{"compound": "BeSnSb2", "space_group": "I-42d", "method": "r²SCAN+rVV10", "lattice thermal conductivity along the most conductive direction at 300 K (BTE, r2SCAN) [W/mK]": 21.05}